a-Al$_2$O$_3$ with F coverage of 7.2 nm⁻², surface Al atom (bonded to F and 3 O; 1.6 Å below the adsorbate-free surface's top heavy atom) beside intact adsorbed AlEt3, θ = 0.90 nm⁻² by PBEsol ΔSCF on r²SCAN+rVV10 geometries (remark: its lab check passed, but had no case like this; one small patch, and a learned potential made the glass; the surface is metastable, as it has a lower form; partly dissociated, with a bond stretched by over 18%; its calibration, in a metal, may not carry over; a bond of the surface opens) => Al 2p3/2 core-level binding energy (CLBE, from the surface's pre-adsorption vacuum level, aligned to one measured peak) 80.85 eV